First-principles data

crystal	symmetry	system	method	remark	result
monoclinic nickel tungstate	-	lead replacing nickel (PbNi), 1 in 4	HSE	not the ground state	substitution energy 2.2 eV
Pt-Al compound Pt2Al3	P-3m1, trigonal	ruthenium replacing platinum (RuPt), 1 in 18	OFR2	-	density of states within about 0.4 eV of the Fermi level 0.220 states/eV per atom
Sc4SiSe3	I4/mmm	(100) surface, 13.5 Å film	r²SCAN+SOC	-	density of states within about 0.2 eV of the Fermi level 0.459 states/eV per atom
Ta-V-Fe compound Ta2VFe	Fm-3m, cubic	(110) surface plane, 8.7 Å film	HISS	-	computed band gap 0.0 eV